Simulation summary

Q: What does r²SCAN+rVV10 give for a single W adatom on α-cristobalite SiO2(101) with 4.9 NH2 per nm² (unreacted with the surface) (remark: this method missed its lab check; may include a change of the surface itself; rests on an intact structure that is metastable against reacting with the surface; the surface is metastable, as it has a lower form)?
A: The Eb = E_slab + E_atom − E_slab+atom is 0.94 eV.